First-principles data

Formula & System & Theory & Remark & Vertical photoionisation energy for hole release from charge state +5 [eV] \\
\hline
m-hafnium oxide & Ir in an interstitial position, μ_tot(q = +5) = 2 μB, μ_tot(q = +4) = 1 μB & HSE06 hybrid DFT & an unsure charge correction; the host also self-traps holes; such energies were too low in their lab check & 0.95 \\